DFT results

DFT-HSE06 gives BaSrMgAs2 (Cm) (remark: doubtful: it includes the strain energy of another functional's geometry) an energy of mixing from Ba2MgAs2 and Sr2MgAs2 in the Cmc21 structure of 7.452 meV/atom.